Computed values

The (0001) face of V2WMo2 [R-3m] (t_film = 4.4 Å) was studied in DFT-r2SCAN, where its average DOS within approximately ±0.2 eV of the Fermi level equals 1.056 states/eV per atom.
The (111) face of WFe3 [Pm-3m] (t_film = 6.2 Å) was studied in MACE-MPA-0 (machine-learned potential), where its γ_surf equals 2.64 J m⁻².
Within MACE-MPA-0+D3(BJ) (machine-learned potential), the (11-20) face of RbGeVCl6 [P312] (t_film = 9.8 Å) is found to have a γ_surf of 0.22 J m⁻².
Within DFT-PBEsol, the neutral In vacancy in Cs2InCrI6 [Fm-3m] (supercell of 40 atoms) (remark: not the ground state; doubtful: the moment doesn't fit the electron count, so bands are partly filled on this k-mesh) is found to have a total magnetization of the cell of 12.25 Bohr magnetons and a largest on-site spin moment of 3.125 Bohr magnetons.
Within DFT (LDA), a (110)-cut slab of MoNi2Zn (about 7 Å thick, with titanium in place of the outermost molybdenum) is found to have an average DOS within approximately ±0.2 eV of the Fermi level of 0.818 states/eV per atom.
Within DFT-PBEsol, Cs3F2Cl [P-3m1] is found to have a Hill shear modulus of 8.87 GPa, a Young's modulus (Voigt–Reuss–Hill average) of 23.30 GPa, an elastic constant C11 of 30.35 GPa, an elastic constant C12 of 14.37 GPa and an elastic constant C13 of 16.84 GPa.
The (010) surface of SrMgAu [Pnma] (8.9 Å film) was studied in DFT-HSE06 (remark: doubtful: it includes the strain energy of another functional's geometry), where its γ_surf equals 0.66 J m⁻².
Within r²SCAN-L, a neutral Co vacancy in LaIrCoSi2 [I-4m2] (25-atom cell, from the pure elements) (remark: doubtful: it includes the strain energy of another functional's geometry) is found to have a formation energy E_f of 1.51 eV.
Sr2In7Ge [P-4m2] was studied in DFT-HSE06, where its average DOS within approximately ±0.4 eV of the Fermi level equals 0.275 states/eV per atom.
Within TM, an I substitutional on Se (next to 2 Cd and 2 Mg) in MgCd2SeTe2 [P1] (1/6 substitution) is found to have a computed largest energy gap near the Fermi level of 1.229 eV and a computed HOMO-LUMO gap of 0.000 eV.
Pt3Cu16Au2Zn3 [P1] (near pair) was studied in r²SCAN-L (remark: doubtful: it includes the strain energy of another functional's geometry), where its defect–defect interaction energy (negative if attractive) equals -0.017 eV.
Within r²SCAN+SOC, the neutral La vacancy (next to 6 P) in La5P4Sb [C2/m] (supercell of 30 atoms) is found to have an average DOS within approximately ±0.4 eV of the Fermi level of 0.510 states/eV per atom.
Within DFT-HSE06, Ba3In2Ge2 [Immm] is found to have an average DOS within approximately ±0.4 eV of the Fermi level of 0.327 states/eV per atom.
Within MS0, Nb6AlSi2C3 [Cmcm] is found to have a mean atomic volume of 14.0 Å³/atom.
Within PBEsol+DMFT, TiRhAs [P-62m] is found to have a maximum long-time d-shell magnetic moment in the paramagnetic phase of 0.139 Bohr magnetons, an instantaneous d-shell moment (maximum over sites) of 1.617 Bohr magnetons and a ratio of the quasiparticle effective mass to the band mass of 1.174.
An isolated sheet of SrO4Cl2 was studied in DFT-HSE06, where its computed largest energy gap near the Fermi level equals 4.733 eV and its computed HOMO-LUMO gap equals 4.733 eV.
Al substituting for Si in Fe2Si [P-3m1] (1 in 12) was studied in DFT-PBEsol, where its average DOS within approximately ±0.4 eV of the Fermi level equals 0.696 states/eV per atom, its spin polarisation of the electronic states near the Fermi level equals 24.11 %, its total magnetization of the cell equals 23.14 Bohr magnetons and its largest on-site spin moment equals 2.522 Bohr magnetons.
An Au substitutional on Mg in CaMgAg4 [F-43m] (1/4 substitution) was studied in DFT (LDA) (remark: doubtful: it includes the strain energy of another functional's geometry), where its substitution energy equals -0.03 eV.
Sr2La2O5 [Cmce] was studied in DFT-PBEsol (remark: without LO-TO splitting), where its highest Γ-point phonon frequency equals 508 1/cm.
W5Mo7 [P2/m] was studied in DFT-r2SCAN, where its lattice parameter a equals 5.465 Å, its b-axis lattice constant equals 4.467 Å and its unit cell dimension c equals 7.745 Å.
The (110) face of manganese pyroarsenate [C2/m] (t_film = 15.7 Å) was studied in PBEsol+SOC (remark: not the ground state; doubtful: it includes the strain energy of another functional's geometry), where its γ_surf equals 0.44 J m⁻².
Within PBEsol+SOC, Ge substituting for O (next to 6 Ba) in Ba3SiO5 [I4/mcm] (1 in 20) is found to have a total magnetization of the cell of 2 Bohr magnetons, a largest on-site spin moment of 0.620 Bohr magnetons and a maximum on-site orbital magnetic moment (absolute value) of 0.027 Bohr magnetons.
Within r²SCAN+rVV10, Li substituting for Al in B2 PdAl [Pm-3m] (1 in 16) is found to have an average DOS within approximately ±0.4 eV of the Fermi level of 0.307 states/eV per atom.
Within DFT-r2SCAN, a Co substitutional on Pt (10-fold site) in MoPt2Si3 [Pmc2_1] (1/8 substitution) is found to have a substitution energy of 0.78 eV.